rev-vdW-DF2 run on N2H4* + Cl* → NH2NH* + HCl* on Rh(211) (5.6 Cl/nm² precoverage), 1.07 nm² cell (remark: this method missed its lab check on clean surfaces' barriers) finished: activation barrier from the separately adsorbed reactants = 1.55 eV, reverse activation barrier from the separately adsorbed products = 0.81 eV, energy of the transition state less that on the clean surface, both relative to the gas = 0.75 eV
PBEsol ΔSCF on r2SCAN+rVV10 geometries run on clean Ru(0001) surface, O atom (bonded to C and Hf, and to Ru of the surface) of intact adsorbed Hf(MeCp)2Me(OMe), coverage 0.63 per nm² (remark: not checked against measurements; partly dissociated, with a bond stretched by over 18%; at best metastable, as a reacted form is lower) finished: core-level O 1s binding-energy shift (relative to O bonded to C and Hf in gaseous Hf(MeCp)2Me(OMe), after adding the adsorbate-free surface's work function) = 0.42 eV
r2SCAN run on hexagonal TaN(01-12) surface (P-6m2), WC-type structure, 16.3 Å slab, relaxed in the 1×1 cell, cut between atomic planes 0.42 Å apart, with N outermost on one side and Ta on the other, on the side cut with N outermost, for the outermost N atom (remark: r2SCAN probably overstates the clean faces' magnetism) finished: outward displacement from the bulk site = -0.09 Å, lateral displacement from the bulk site = 0.59 Å, Bader charge = -1.39 e, shortest N-Ta distance = 1.917 Å, atomic magnetic moment = 0.00 μB
HISS run on 4H-SiC (P63mc), B on C's site next to a vacancy of Si, on the hexagonal site of Si and the quasi-cubic site of C, net spin 2 μB at charge -1 and 1 μB at charge -2 (remark: the same atoms are lower as another defect; such values missed their lab check) finished: emission width at 0 K (hole capture at charge -2) = 0.40 eV
DD-r2SCAN run on diamond cubic Si (Fd-3m), (Ga_Si–Ga_Si) defect complex, net spin 1 μB at charge -1 and 0 μB at charge -2 (remark: the pair isn't bound at some charges; such values missed their lab check) finished: relaxation energy (charge -1, from the geometry of charge -2) = 0.19 eV, Huang Rhys factor (charge -1, from the geometry of charge -2) = 8.0, effective phonon energy (charge -1, along the -1/-2 configuration coordinate) = 24 meV, relaxation energy (charge -2, from the geometry of charge -1) = 0.22 eV, Huang Rhys factor (charge -2, from the geometry of charge -1) = 7.6, effective phonon energy (charge -2, along the -1/-2 configuration coordinate) = 29 meV
HSE06 (relaxed in HSE06) run on interstitial O in a non-crystalline In-Ga-Zn mixed oxide (In:Ga:Zn = 2:3:1 by moles of metal), at a site where it rests at charge 0 as a peroxide ion, with O bonded to Ga at 1.97 Å, In at 2.33 Å, In at 2.57 Å, and O bonded to In at 2.28 Å, In at 2.43 Å, Fermi level at the conduction band minimum, against ½O2 (remark: a learned potential made the glass; not checked against measurements, and a related check on crystals missed; one site in one model) finished: formation energy (charge 0) = 0.91 eV, formation energy (charge -1) = 0.00 eV, formation energy (charge -2) = -1.55 eV
HISS run on beta-Si3N4, (O_i–O_i) defect complex, net spin 0 μB at charge 0 and 1 μB at charge -1, in a metastable form at charge -1 (remark: a lower electronic state was found; such values missed their lab check) finished: emission width at 0 K (electron capture at charge 0) = 0.60 eV, emission width at 0 K (hole capture at charge -1) = 0.63 eV
r2SCAN+rVV10 run on clean Si(001)-2x1, reaction Bi (adatom) + Si (top layer) → Bi (top layer) + Si (adatom) (an adatom's exchange into the top layer), 2.36 nm² cell (remark: not checked against measurements) finished: activation barrier = 1.34 eV, reverse barrier = 1.46 eV
DD-PBE0 on HSE06 geometries run on monoclinic ZrO2 (P21/c), Cl on O's site next to Ta on Zr's site, charge 0, spin 1, on the O site with 3 Zr at a mean 2.09 Å, about C1 symmetry, nucleus: O with 3 Zr at 2.15 to 2.21 Å and 1 Ta at 2.16 Å, 2.16 Å from the atom with the most spin (remark: the sign means little, as η is near 1) finished: quadrupole coupling eQVzz/h of ¹⁷O = -0.76 MHz
rev-vdW-DF2 run on Al(CH3)2BrCl/D0_23-ZrAl3(110) (Al-terminated) (remark: this method missed its lab check) finished: formation energy (against Al(s), HBr(g), CH4(g), HCl(g) and H2(g)) = -2.76 eV
r2SCAN run on amorphous In-Zn oxide (In:Zn = 1:1), O atom (bonded to 3 In and 1 Zn; 3.71 Å from the defect) at interstitial H (charge +1; as a hydroxyl; nearest metals Zn at 2.2 Å, In at 2.6 Å, In at 2.7 Å, In at 2.7 Å and In at 2.9 Å) (remark: not checked against measurements; a learned potential made the glass; without the cell's charged background, about 0.2 eV higher per unit of positive charge; with the core hole its sign may differ) finished: initial-state O 1s binding-energy shift (relative to its element's mean in the defect-free film) = -0.09 eV, initial-state O 1s binding-energy shift (relative to the same atom without the defect) = -0.01 eV
r2SCAN run on gold at the coincidence-lattice interface of copper (111) with the tantalum-terminated (0001) face of WC-type TaN, one solute atom per 0.66 nm², matched at 4:3 surface cells, rotated by 30°, TaN strained by -0.6% and -0.6% (remark: this method missed its lab check; an idealized interface, with no sites tried inside the TaN; the host has moments that may be an artifact; the conductor would break within itself first) finished: Rice-Wang change in the work of separation per solute atom (negative if embrittling) (solute on the TaN fracture surface) = -1.01 eV, change in the work of separation per area (solute on the TaN fracture surface) = -0.24 J/m²
rev-vdW-DF2//r2SCAN+rVV10 run on 6-coordinate surface site on α-AlF3(01-12), reaction Al* + 3 F* + en(g) → Al vacancy + AlF3(en)(g) (en = ethylenediamine) at a top Al atom (originally bonded to 6 F), 1.92 nm² cell (remark: not checked against measurements) finished: overall reaction energy per atom removed = 2.86 eV
rev-vdW-DF2 run on bond-breaking step that turns adsorbed CH3CHCH into adsorbed CH3CCH plus hydrogen adatom on Al/Ru-terminated RuAl(110) (remark: this method missed its lab check; the saddle is mainly another motion than the bond's breaking) finished: activation barrier from the adsorbed reactant = 0.42 eV
HSE06 run on 2H-AlN, (Ge_Al–v_N) defect complex, charge -3, spin 1/2, about Cs symmetry, nucleus: Ge with 3 Al at 2.34 to 2.37 Å, part of the defect and with the most spin finished: quadrupole coupling eQVzz/h of ⁷³Ge = -106 MHz, field-gradient asymmetry η = 0.12, net spin on the atom (in its Voronoi cell) = 0.386 electrons, net s spin on the atom (in its PAW sphere) = 0.110 electrons, net p spin on the atom (in its PAW sphere) = 0.166 electrons, net d spin on the atom (in its PAW sphere) = 0.003 electrons
r2SCAN+rVV10 run on shorted capacitor of wurtzite Al0.67Sc0.33N (0001) on Pt(111) and under Zr-ended ZrN(111), 8 cation planes thick, ordered alloy with zigzag chains of the rarer cation, fcc Pt and rock-salt ZrN strained to fit the film, abrupt single-domain model, polarized away from the top interface (remark: not checked against measurements) finished: out-of-plane polarization in the film's middle as a share of the bulk's = 106 %
rev-vdW-DF2 run on Mo_6 on clean monoclinic WO3(001), lowest form found, unreacted with the surface (remark: the same calculation in r2SCAN+rVV10 missed its lab check; an atom lies within the surface) finished: energy per atom relative to the bulk metal = 1.65 eV, binding energy per atom against free atoms (positive if bound) = 5.11 eV, energy to split into adsorbed clusters of 4 and 2 atoms = 0.38 eV
r2SCAN + Boltzmann transport run on tetragonal MoB (I41/amd) (remark: this method missed its lab check) finished: phonon-limited resistivity at 673 K (along a) = 32.1 μΩ cm, phonon-limited resistivity at 673 K (along c) = 44.1 μΩ cm, phonon-limited resistivity at 673 K (averaged over directions) = 35.3 μΩ cm
DD-PBE0 on HSE06 geometries run on A-type La2O3, (Hf_La–N_O) defect complex, charge +1, spin 1/2, on the O site with 6 La at a mean 2.73 Å, about C1 symmetry (remark: this charge is never the stable one) finished: net spin on all the Hf atoms = -0.01 electrons, net spin on all the La atoms = 0.05 electrons, net spin on all the N atoms = 0.85 electrons, net spin on all the O atoms = 0.11 electrons
r2SCAN+rVV10 run on Q³ α-cristobalite SiO2(101) surface (4.9 SiOH nm⁻²), band of the twist of CH2 bonded to two C (the higher in wavenumber of 2 such; one mode per cell) at the reacting site after the step O-H* + Ir(MeCp)(chd) → O-Ir(chd)* + MeCpH (chd = 1,3-cyclohexadiene), 1.6 nm² cell (remark: such values missed their lab check in r2SCAN+rVV10; the product may have lower forms) finished: harmonic wavenumber = 1259 cm-1
r2SCAN run on ordered Hf0.5Zr0.5O2 (P-1), point defect Al_i, an ordered alloy (remark: the spin is unsure; a lower state may be missing) finished: unpaired electrons (charge +3) = 0.0, unpaired electrons (charge +1) = 0.0, unpaired electrons (charge 0) = 1, unpaired electrons (charge -1) = 0.0, local moment on the Al atom (charge 0, in its PAW sphere) = 0.07 μB
PBEsol on HSE06 geometries run on alpha-Al2O3 (R-3c), (Hf_Al–v_Al) defect complex, charge 0, spin 1, about C1 symmetry, nucleus: Hf with 6 O at 1.90 to 2.25 Å, part of the defect, 3.48 Å from the atom with the most spin finished: net spin on the atom (in its Voronoi cell) = 0.000 electrons
r2SCAN+rVV10 on r2SCAN geometries run on clean Mo(110) surface, one impact of a neutral 75 eV Ar atom, incident along the normal, aimed at a point 0.1 Å from the middle of the widest gap between the top atoms, on a line that passes 1.56 Å from Mo at the top and 1.72 Å from Mo at the top, slab at 0 K, at the moment of the greatest force on the projectile (remark: not checked against measurements; one trajectory, not a mean) finished: potential energy (relative to the slab at rest and the projectile far away) = 44.73 eV
G0W0@ωB97X-D3(BJ)//ωB97X-D3(BJ) run on gaseous GaMe2I, name: iododimethylgallium (remark: not checked against measurements) finished: binding energy of occupied level 2 (counted from the highest, with levels of like energy grouped) = 9.6 eV, binding energy of occupied level 3 (counted from the highest, with levels of like energy grouped) = 10.3 eV, binding energy of occupied level 4 (counted from the highest, with levels of like energy grouped) = 10.8 eV, binding energy of occupied level 5 (counted from the highest, with levels of like energy grouped) = 14.3 eV, binding energy of occupied level 6 (counted from the highest, with levels of like energy grouped) = 14.4 eV, binding energy of occupied level 7 (counted from the highest, with levels of like energy grouped) = 20.5 eV